binding of Cl⁻ to [HfCl₃(H₂O)₄]⁺ in water to give [HfCl₄(H₂O)₂] and 2 H₂O by ωB97M-V/SMD//B3LYP-D4 with 12 explicit outer waters plus a DLPNO-CCSD(T) correction found without them (remark: the same calculation in ωB97M-V/SMD missed its lab check; the method's mean absolute error on like measurements is 2.3 log units) → log10 K_assoc at T = 25 °C -1.0
H₂O₂ + Sn(OH)₃(OSnF₂(OH)) → SnF₂(OH)(OOH) + Sn(OH)₄ (in water), 1 M undissociated species in pure water, implicit solvent only by PBE0-D3(BJ)/SMD//B3LYP-D4 (remark: checked against only a few measurements) → ΔG of reaction (25 °C) 14.6 kJ mol⁻¹
beta-Ga2O3 [C2/m], Fe on Ga's site next to interstitial H, charge 0, spin 2, on the Ga site with 6 O at a mean 2.00 Å, about C1 symmetry, nucleus: H with 1 O at 0.99 Å, part of the defect, 3.01 Å from the atom with the most spin by HSE06 hybrid DFT → ¹H isotropic hyperfine coupling constant 1.35 MHz, axial component b of the ¹H hyperfine tensor (with A∥ = a + 2b) 2.87 MHz, Voronoi spin population of the atom 0.004 electrons, N_s↑ − N_s↓ in the atom's PAW sphere 0.001 electrons
diffusion of the pair of substitutional W and a vacancy on Al sites along the Σ5 (310)[001] symmetric tilt grain boundary in CsCl-type IrAl by DFT (PBEsol) (remark: not checked against measurements; not relaxed in its magnetic state) → segregation energy relative to the same defect in bulk IrAl (negative = favourable) -1.50 eV
F interstitial in an amorphous In-Zn mixed oxide (In:Zn = 2:1 by moles of metal), site where it relaxes to a fluoride ion in charge state -1, d(F–Zn) = 1.95, 2.47 Å, d(F–In) = 2.30 Å, E_F = E_CBM, μ_F = ½E(F₂) by HISS (remark: a learned potential made the glass; not checked against measurements; one site in one model; includes a lasting rearrangement of the glass) → charged-state formation energy (q = -1) -3.83 eV
crystalline GaAlAs₂ (P-4m2) with 3.4×10²⁰ cm⁻³ of Cd impurities at 3.12% Ga-site occupancy, chemically ordered alloy, periodic neutral impurities, r2SCAN lattice of the undoped host, spin-orbit coupling neglected by TASK on r²SCAN geometries (remark: not checked against measurements) → doped-to-undoped band velocity ratio at the Fermi surface, corrected for supercell band folding 0.90, retained spectral weight (unfolded band, Fermi surface) 78 %, fraction of the band's weight on cadmium at the Fermi surface 4.2 %, pre-doping band weight on the replaced atom at E_F 0.4 %
TiZrPb₂O₆ [R3m], Fe substitutional on Ti (Fe_Ti) by DD-RSH-CAM (remark: less sure for a partly filled d or f shell; the carriers may be the host's own; a charge may not be stable; this method missed its lab check) → E(-/4-) - E_VBM 2.81 eV, E_CBM - E(-/4-) 1.61 eV
amorphous LaAlO3, reaction Al-O + HF → Al-F + H-O of one molecule with one Al-O bond, lowest found in a search over such bonds by r²SCAN+rVV10 (remark: this method missed its lab check on reaction energies; a learned potential made the glass; the search is unsure in glasses with a metal; the attacked bond doesn't fully break) → energy change on reaction, starting from the free gas and the gas-free glass (negative when favoured) -2.16 eV
an O vacancy with added H near the interface of monoclinic HfO2(001) on amorphous SiO2, 0.6 Å into the amorphous SiO2 from interface 1 by HSE06 hybrid DFT (remark: one site in one model; the passivant doesn't stay bonded at the defect; this method missed its lab check) → 177Hf isotropic hyperfine interaction at the main spin-bearing atom, charge state +2 145.9 MHz
Si₃H₈* ⟶ SiH₃SiHSiH₃* + H* on a 5.1 nm⁻² F-precovered, Si-terminated PtSi(011) surface (b < a < c), cell cross-section 1.58 nm^2 by RPBE//rev-vdW-DF2 → activation barrier for the back reaction starting from separately adsorbed products 0.23 eV
w-Al₀.₆₇Sc₀.₃₃N(0001) capacitor (Mo(110) electrodes, shorted, V = 0), 8 cation planes thick, ordered alloy with zigzag chains of the rarer cation, bcc Mo strained to fit the film, abrupt single-domain model, with 1/3 N removed for each outermost cation at its top interface, at the top electrode by PBEsol on r²SCAN+rVV10 geometries (remark: the same calculation in r2SCAN+rVV10 missed its lab check; includes any change in the interface's bonding) → change in electron barrier height on polarisation reversal (pointing away from the electrode minus towards it) -0.17 eV
the reaction Ir(hfac)(CO)2* → Ir(hfac)(CO)* + CO* on Ir(211) precovered with 7.7 NH per nm², 1.82 nm² cell, hfac: hexafluoroacetylacetonate by RPBE//rev-vdW-DF2 (remark: the top lies below the separated reactants or products) → transition-state level on the energy profile, with the gas-phase reactant as zero 0.38 eV
Si(100)-(2×1), with one Cl on each dimer atom, etch step (*Si)SiCl3 + H2O(g) → *SiH + SiCl3(OH)(g) (H2O breaking the last Si-Si back bond; once the site has reacted with 2 Cl2), 1.18 nm² cell by r²SCAN+rVV10 (remark: includes the strain of a crowded layer; may include the relief of strain in an etched pit) → ΔE_ZPE (separated reactants → separated products) 0.00 eV
hexafluoroacetylacetone (enol) adsorbed on bare monoclinic HfO2(001), coverage 0.95 per nm², reacted: split into C5HO2F6 (on Hf and O) and H (on O), 1 O-H bond opened by r²SCAN+rVV10 (remark: not checked against measurements; the surface is metastable, as it has a lower form; other products may be lower) → E_ads for reactive adsorption from the gas phase (negative if exothermic) -4.32 eV
tetragonal ZrO₂:Zn,Mo (P42/nmc, 6.25% Zn and 6.25% Mo relative to all cations), fully relaxed Zr₂₈Zn₂Mo₂O₆₄ supercell, one special quasi-random structure by HSE06 on r²SCAN+rVV10 geometries (remark: not checked against measurements; the tetragonal cell is distorted, and is tetragonal only on average) → theoretical E_gap (counting any defect levels) 3.42 eV
amorphous mixed oxide of indium, gallium and zinc in the atomic proportions 3:2:1, O atom (bonded to 2 In and 1 Ga; 2.77 Å from the defect) at an O vacancy (charge +2; the missing O was bonded to 1 In and 2 Ga; nearest metals Ga at 1.7 Å, In at 2.3 Å, Ga at 2.9 Å, Ga at 3.0 Å and In at 3.5 Å) by r2SCAN meta-GGA (remark: not checked against measurements; a learned potential made the glass; without the cell's charged background, about 0.2 eV higher per unit of positive charge; with the core hole its sign may differ) → initial-state oxygen 1s core-electron binding energy minus its mean value in the film without defects 0.15 eV, O 1s BE shift (initial state only, same atom, defective minus pristine) 0.28 eV
the gas-phase ligand exchange MoO2Cl2 + SiF4 → MoO2ClF + SiClF3 by PW6B95-D3(BJ)//ωB97X-D3(BJ) (remark: not checked against measurements) → enthalpy change from reactants to products at 298 K 58.6 kJ mol⁻¹
the aqueous cleavage of the Si-O bond of Si(NH2)3-OSiH3 (a cluster model of silicon oxynitride) by HF with H3PO4, 3 further explicit waters, etchant at 1 mol/L, its parts already together, associative path by PBE0-D3(BJ)/SMD//B3LYP-D4 (remark: this method missed its lab check; in ωB97M-V/SMD it lies below a neighboring minimum, so is no barrier from that side) → G(TS3, H transfer) − G(isolated reactants) at 25 °C -67.2 kJ mol⁻¹
clean β-Si₃N₄(0001) slab, N atom (bonded to 2 C and Ta, and to Si of the surface; one of 2 alike) of intact adsorbed Ta(NtBu)(NEt2)3, surface coverage 0.67 nm⁻² by PBEsol ΔSCF on r²SCAN+rVV10 geometries (remark: its lab check passed, but had no case like this; the surface is metastable, as it has a lower form) → binding energy E_b of the nitrogen 1s level with respect to the vacuum level of the surface without adsorbates (calibrated to one measured line) 404.96 eV, E_B(N 1s) − E_B(substrate N 1s) 2.15 eV
amorphous mixed oxide of indium, gallium and zinc in the atomic proportions 10:1:1, O atom (bonded to 2 In and 1 Zn; 3.16 Å from the defect) at interstitial H (charge -1; as H on metal; nearest metals In at 1.7 Å, Zn at 2.2 Å, Ga at 3.0 Å, In at 3.1 Å and In at 3.5 Å) by r2SCAN meta-GGA (remark: not checked against measurements; a learned potential made the glass; usually not the lowest form at this charge; includes a lasting rearrangement of the glass; without the cell's charged background, about 0.2 eV higher per unit of positive charge; with the core hole its sign may differ) → initial-state oxygen 1s core-electron binding energy minus its mean value in the film without defects -0.14 eV, O 1s BE shift (initial state only, same atom, defective minus pristine) -0.13 eV
the reaction SiH3SiH2* → SiH3* + SiH2* on Si-terminated Mo5Si3(110) by RPBE//rev-vdW-DF2 → transition-state energy relative to the adsorbed reactant 0.49 eV
bare W(110), N atom (bonded to 2 H, and to 2 W of the surface) of intact adsorbed NH2, coverage 0.88 per nm² by RPBE ΔSCF on r²SCAN+rVV10 geometries (remark: not checked against measurements; at best metastable, as a reacted form is lower) → shift in N 1s core ionisation energy (binding energy plus adsorbate-free surface work function) relative to nitrogen attached to 3 H in NH₃ gas -2.58 eV
protonolysis reaction W(CH₃O)Br₄(g) + CH₃OH(g) → W(CH₃O)₂Br₃(g) + HBr(g) by transition-state theory with Eckart tunneling on PBE0-D3(BJ)//ωB97X-D3(BJ) (remark: the same calculation in ωB97M-V missed its lab check on rates; overstated, as the saddle lies below the reactants; strong spin-orbit coupling is left out) → decadic logarithm of the reaction rate constant in cm³ per molecule per second at 100 °C in the high-pressure limit -13.0, decadic logarithm of the reaction rate constant in cm³ per molecule per second at 200 °C in the high-pressure limit -13.4, decadic logarithm of the reaction rate constant in cm³ per molecule per second at 300 °C in the high-pressure limit -13.7, decadic logarithm of the reaction rate constant in cm³ per molecule per second at 400 °C in the high-pressure limit -13.8
silicon nitride wet-etch step in which water, aided by H₃PO₄, cleaves the Si–N bond of SiF₂-NH in the ring cluster model SiF₂NH(SiH₂NH)₂ in aqueous solution, microsolvated by 3 extra waters, 1 mol/L etchant, associative route by ωB97M-V/SMD//B3LYP-D4 (remark: this method missed its lab check) → electronic energy of the fourth TS, with 2 H atoms transferred, relative to separated reactants -62.4 kJ mol⁻¹, electronic energy of INT4 (adduct) relative to the separated reactants -126.1 kJ mol⁻¹, electronic energy of the fifth transition state relative to the separated reactants (Si-O breaks and 3 H transfers) -51.6 kJ/mol, electronic energy of the 5th intermediate (adduct) minus the sum of the electronic energies of the isolated reactants -67.4 kJ mol⁻¹, electronic energy of the sixth transition state relative to the separated reactants (H transfer) -50.2 kJ/mol, electronic energy of the sixth intermediate relative to the separated reactants (adduct) -70.1 kJ/mol
protonolysis reaction NbCl₂F₃(g) + HCl(g) → NbCl₃F₂(g) + HF(g) by ωB97X-D3(BJ) → Nb-Cl distance (new bond, first product) 2.26 Å, Mayer bond order between the newly bonded Nb and Cl atoms in the first product 1.11, charge on Nb in the first product from Hirshfeld population analysis 0.87 e, new H–F bond length in the second product 0.93 Å, Mayer bond order between the newly bonded H and F atoms in the second product 0.97
uncoated rutile-phase SnO₂(110), ordered monolayer of the sulfonic acid C8H18O3S (R-SO3H → RSO3* + H*, R = octyl, H* on a surface anion) by BEEF-vdW on rev-vdW-DF2 geometries (remark: not checked against measurements; sensitive to the slab's thickness; a small difference, which magnifies errors; at one density or more, not every molecule is bonded to the surface) → grafting energy per additional molecule between grafting densities of 3.11 and 4.66 nm⁻² (negative = favourable) -1.0 eV
zinc-blende BN, Co substitutional on B (Co_B), charge q = 0, 2S = 2, n_def = 1×10²⁰ cm⁻³ by PBEsol (partly with r²SCAN force constants) + T-matrix and Boltzmann transport (remark: the same calculation in r2SCAN missed its lab check; leaves out scattering by the defect's spin or reorientation; rough, as its electronic state depends on the k-points; the force constants are rough; sensitive to a small gap between the defect's levels) → phonon thermal conductivity degradation (T = 300 K) 64 %, thermal resistivity increment ΔW (300 K) 2.0 m K/kW
C diffusion along the coincidence interface of Mo(110) with bcc Ta(110), 9:8 lattice match, 19.5° rotation, strains of 1.1% and 1.1% in Ta by DFT (PBEsol) (remark: the same calculation in r2SCAN missed its lab check; an idealized interface; metastable, as the host can rebuild around the defect; the defect probably lies lower away from the interface; an atom of the conductor has entered the other material) → energy change on segregation from the lowest-energy site in bulk Mo (negative if energetically favourable) -1.13 eV
gas-phase oxygen transfer Ir(hfac)(CO)2 + N2O → IrO(hfac)(CO)2 + N2, hfac: hexafluoroacetylacetonate by transition-state theory with Eckart tunneling on PW6B95-D3(BJ)//ωB97X-D3(BJ) (remark: the same calculation in ωB97M-V missed its lab check on rates; a far lower saddle may exist) → decadic logarithm of the reaction rate constant in cm³ per molecule per second at 100 °C in the high-pressure limit -39.5, decadic logarithm of the reaction rate constant in cm³ per molecule per second at 200 °C in the high-pressure limit -34.0, decadic logarithm of the reaction rate constant in cm³ per molecule per second at 300 °C in the high-pressure limit -30.4, decadic logarithm of the reaction rate constant in cm³ per molecule per second at 400 °C in the high-pressure limit -27.8
bare In0.5Ga0.5As(110), O atom (bonded to As and 2 Ga of the surface) of reacted O3 (split into O2 (on As and Ga) and O (on As and Ga)), coverage 0.69 per nm² by PBEsol ΔSCF on r²SCAN+rVV10 geometries (remark: not checked against measurements; the alloy is an ordered stand-in; other products may be lower) → O 1s binding energy shift relative to O bonded to O in gas-phase O₃ -6.16 eV
amorphous In-Zn-O with In:Zn = 1:3, O atom (bonded to 2 In and 2 Zn; 3.33 Å from the defect) at interstitial H (charge +1; as a hydroxyl; nearest metals Zn at 2.4 Å, Zn at 2.4 Å, Zn at 2.6 Å, Zn at 2.6 Å and In at 2.6 Å) by HSE06 on r²SCAN geometries (remark: such values missed their lab check; a learned potential made the glass) → ¹⁷O quadrupole coupling constant (C_Q) 2.54 MHz
amorphous mixed oxide of indium, gallium and zinc in the atomic proportions 2:1:2, O atom (bonded to 1 In, 2 Ga and 1 Zn; 2.82 Å from the defect) at an O vacancy (charge 0; the missing O was bonded to 2 In and 1 Zn; nearest metals In at 1.9 Å, Zn at 2.3 Å, Zn at 2.6 Å, In at 2.7 Å and Zn at 3.2 Å) by r2SCAN meta-GGA (remark: such values missed their lab check; a learned potential made the glass; it may ionize in a larger cell) → ¹⁷O quadrupole coupling constant (C_Q) 2.18 MHz, quadrupolar asymmetry parameter η_Q 0.40